DFT results

| Crystal | Symmetry | Functional | Result |
|---|---|---|---|
| TiNb3N4 | Pm-3m | r2SCAN | average volume per atom 10.5 Å³ per atom |
| YFe<sub>4</sub>Al<sub>8</sub> | I4/mmm | LDA | spin-spiral twist rate from the generalised Bloch theorem 0 ° per nm |
| V<sub>5</sub>CoGa<sub>4</sub> | P4/m | r2SCAN | formation enthalpy -0.22 eV atom⁻¹ |
| Zr<sub>2</sub>TiC<sub>3</sub> | P-3m1 | r2SCAN | crystal density 6.09 g/cm^3; energy relative to the most stable decomposition products 56 meV atom⁻¹; cohesive energy 7.42 eV atom⁻¹; density of states at the Fermi level 0.13 per eV per atom |